DFT results

formula  symmetry  system  method  remark  result
bare (110)-oriented molybdenum surface  -  O atom (bonded to 2 H, and to Mo of the surface) of intact adsorbed H2O, adsorbed at an areal density of 0.89/nm²  r²SCAN ΔSCF on r²SCAN+rVV10 geometries  not checked against measurements; at best metastable, as a reacted form is lower  XPS chemical shift of O 1s vs. O bonded to 2 H in H2O(g) (adsorbate-free surface work function added) -1.62 eV; initial-state (IS) shift of the O 1s core-electron binding energy from that of O attached to 2 H in gaseous H2O, corrected by adding the adsorbate-free surface's work function 2.49 eV; screening contribution to the O 1s binding energy shift with respect to O bound to 2 H in gaseous H2O, with the work function of the adsorbate-free surface added -4.11 eV
(101) surface of α-cristobalite SiO2 with a single-silanol density of 4.9 nm⁻²  -  surface O atom (bonded to H and Si; donating an H bond to O; 0.3 Å below the surface's top heavy atom; one of 8 alike)  PBEsol ΔSCF on r²SCAN+rVV10 geometries  its lab check passed, but had no case like this  O 1s core-electron binding energy (CEBE) relative to vacuum after calibration to a single measured line 538.46 eV; ΔE_B(O 1s) relative to the substrate line 0.52 eV
polar orthorhombic (Pca21) Hf0.5Zr0.5O2 with S on 3.12% of the anion sites  -  cell and ions relaxed to zero stress, single Hf16Zr16O62S2 SQS cell  GGA-PBEsol  not checked against measurements  orientationally averaged ε_∞ 5.58
Al(CH3)ClF(ads) → Al(CH3)Cl(ads) + F(ads) on Al-terminated γ-TiAl(110)  -  -  optB88-vdW//rev-vdW-DF2  this method puts whole depositions too far uphill  energy of reaction with all species adsorbed separately 0.42 eV
anatase TiO2 with 1 Ba for Ti and 2 interstitial H in 8 formula units  -  lowest arrangement found, stress-free, space group P1, the ideal anatase cell's axes a ≤ b  GGA-PBEsol  the same calculation in PBEsol on the r2SCAN+rVV10 structure missed its lab check; its symmetry isn't settled  clamped-ion permittivity ε_∞,a 5.78; high-frequency dielectric constant along b 5.85; clamped-ion dielectric constant in the c direction 5.45
3C-SiC  F-43m  substitutional Cd on the Si site (CdSi), charge state +1, 3 unpaired electrons, free-carrier scattering neglected, defect concentration 1 × 10²⁰ cm⁻³  PBEsol (partly with r²SCAN force constants) + T-matrix and Boltzmann transport  the same calculation in r2SCAN missed its lab check on dopants that give free carriers; the defect's scattering is probably a little low; leaves out scattering by the defect's spin or reorientation; from a small supercell, whose images affect the defect strongly; sensitive to a small gap between the defect's levels  mode-averaged phonon-defect scattering rate at 2 THz with only the interatomic force constants (IFCs) perturbed 0.32 ns⁻¹; mode-averaged phonon-defect scattering rate at 3 THz with only the interatomic force constants (IFCs) perturbed 1.7 ns⁻¹; mode-averaged phonon-defect scattering rate at 4 THz with only the interatomic force constants (IFCs) perturbed 6.3 ns⁻¹; mode-averaged phonon-defect scattering rate at 6 THz with only the interatomic force constants (IFCs) perturbed 82 ns⁻¹; mode-averaged phonon-defect scattering rate at 8 THz with only the interatomic force constants (IFCs) perturbed 140 ns⁻¹; mode-averaged phonon-defect scattering rate at 12 THz with only the interatomic force constants (IFCs) perturbed 82 ns⁻¹
C  Fd-3m  Rh on C's site, charge +1, no free-carrier scattering, 1e20 defects/cm³  r²SCAN + T-matrix and Boltzmann transport  this method missed its lab check on dopants that give free carriers  phonon heat conductivity at a temperature of 200 K 738 W/(m K); phonon heat conductivity at a temperature of 400 K 509 W/(m K); phonon heat conductivity at a temperature of 600 K 447 W/(m K)
C at the asymmetric 35.4° grain boundary (1 -4 1)/(-11 -4 5) (Σ27) in fcc Cu  -  lowest arrangement found, 2.46 solute atoms per nm²  GGA-PBEsol  not checked against measurements; the solute changed the boundary's structure  ΔE_seg averaged per solute atom, reference most stable site in bulk Cu (negative = bound) -1.23 eV
the gas-phase dissociation CF3SF5⁻ → SF4CF3⁻ + F  -  parent molecule: trifluoromethylsulfur pentafluoride  ωB97M-V//ωB97X-D3(BJ)  not checked against measurements  energy change on dissociation at 0 K 1.54 eV
zincblende InP  -  vacancy–vacancy complex (VP–VIn), charge +1, spin 1/2, about Cs symmetry, nucleus: In with 4 P at 2.56 Å, 4.8 Å from the atom with the most spin  DD-PBE0 on HSE06 geometries  -  net spin within the atom's Voronoi cell -0.001 electrons
amorphous In-Ga-Zn-O (In:Ga:Zn = 5:1:6)  -  O atom (bonded to 1 In and 2 Zn; 3.36 Å from the defect) at an O vacancy holding one H (charge +1; as H on metal; the missing O was bonded to 1 In, 1 Ga and 1 Zn; nearest metals Ga at 1.8 Å, In at 2.0 Å, Zn at 2.8 Å, In at 3.4 Å and Zn at 3.7 Å)  HSE06 on r²SCAN geometries  such values missed their lab check; a learned potential made the glass  C_Q(¹⁷O) 4.95 MHz
Ir(acac)2(ad) + H(ad) → Ir(acac)(ad) + acacH(ad) on the (211) face of iridium  -  Hacac: acetylacetone (enol), acac: acetylacetonate  rev-vdW-DF2  this method puts whole depositions too far uphill  energy of reaction with all species adsorbed separately 0.15 eV
an interstitial O2 molecule in amorphous Ga-Zn oxide (Ga:Zn = 1:5)  -  at a site beside a void where it rests at charge 0 as a triplet O2 molecule, with O bonded to Zn at 2.29 Å, and O bonded to Zn at 2.44 Å, Fermi level at the conduction band minimum, against O2 gas  HISS  a learned potential made the glass; not checked against measurements, and a related check on crystals missed; without dispersion; one site in one model; includes a lasting rearrangement of the glass  E_form, charge state -2 -1.06 eV
dissociation of an isolated PtH2 molecule into PtH and H⁻ upon capture of a free electron  -  -  ωB97M-V//ωB97X-D3(BJ)  not checked against measurements; includes a large, rough spin-orbit shift  0 K thermochemical limit for the reaction 2.10 eV
gas-phase reaction Sn(iBu)4 → SnH(iBu)3 + Me2C=CH2  -  -  ωB97M-V//PBE0-D3(BJ)  not checked against measurements  Δ‡H at 298 K (one step) 291.8 kJ mol⁻¹; one-step activation free energy at 298 K and 1 bar 294 kJ mol⁻¹; one-step activation free energy at 500 K and 1 bar 294 kJ mol⁻¹; one-step activation free energy at 700 K and 1 bar 294 kJ mol⁻¹
orthorhombic titanium silicide TiSi  Pnma  V_Ti-V_Si divacancy  r²SCAN  this method missed its lab check on diffusion in compounds; uses lower magnetic states in which it wasn't relaxed  effective E_f of the defect in stoichiometric material at 300 °C 3.74 eV
HCN* dissociation to CH* + N* on F/Ru(0001) with 7.9 F atoms/nm²  -  simulation cell of 1.02 nm² in the surface plane  harmonic transition-state theory on RPBE//rev-vdW-DF2  the layer rearranges into a higher form than its reference, and a lower one may exist; the barrier may be too low, as DFT didn't follow the whole path  log10 k_fwd (s⁻¹) at 200 °C 3.2; log10 k_fwd (s⁻¹) at 300 °C 4.8; log10 k_fwd (s⁻¹) at 400 °C 6.0; log10 of the reverse rate coefficient in s⁻¹ per surface site at 300 °C, for unit coverages of the reacting species -5.7
a-InGaZnO4  -  O atom (bonded to 3 In and 1 Zn at 2.08 to 2.21 Å), melt-quench model no. 5, without defects  r²SCAN  such values missed their lab check; a learned potential made the glass  C_Q(¹⁷O) 3.22 MHz; η (EFG) 0.67
Mo(CO)6 adsorbed on a bare TiSi2 (C54) (001) slab  -  not dissociated, surface concentration 0.64E14 cm-2  r²SCAN+rVV10  the thin slab distorts; the surface is metastable, as it has a lower form; at best metastable, as a reacted form is lower in r2SCAN+rVV10  net charge of the adsorbed species by Bader partitioning -4.99 e; adsorbate-induced work function change 0.66 eV
O-loss channel forming MoCl⁻ in DEA to gaseous MoOCl  -  -  CCSD(T)//ωB97X-D3(BJ)  not checked against measurements; some of this molecule's thresholds have a large triples correction; a ground state's spin is unsure  0 K thermochemical limit for the reaction 5.13 eV
F⁻ + BrF2 dissociation channel of isolated BrF3⁻  -  -  ωB97M-V//ωB97X-D3(BJ)  not checked against measurements  energy change on dissociation at 0 K 2.30 eV
clean Si(001)-2×1, with its top layer of As  -  reaction Ge (adatom) + As (top layer) → Ge (top layer) + As (adatom) (incorporation of an adatom), 2.36 nm² cell  r²SCAN+rVV10  not checked against measurements; includes a rearrangement of the surface  incorporation energy (negative if favourable) 0.51 eV
single gas-phase pair of neutral H and Sc atoms  -  lowest state identified, spin-unrestricted SCF  scalar-relativistic LDA  unlike r2SCAN's  2M_S at R = 0.3 Å 0.00; 2M_S at R = 0.35 Å 0.00; 2M_S at R = 1.4 Å 0.00
O vacancy in the vicinity of the a-InGaZnO4/a-SiO2 interface (model no. 2)  -  2.3 Å into the amorphous InGaZnO4 from interface 1, total charge 0, reaction: the O vacancy + H2 → 2 H on its cations  RPBE + transition-state theory with a kT/h prefactor  one path at one site in one model; not checked against measurements  lg(k_f/s⁻¹), ZPE-corrected, at 125 °C 2.1; lg(k_f/s⁻¹), ZPE-corrected, at 400 °C 6.8; log10 k_r (s⁻¹, ZPE-corrected, T = 125 °C) -4.9; log10 k_r (s⁻¹, ZPE-corrected, T = 400 °C) 2.6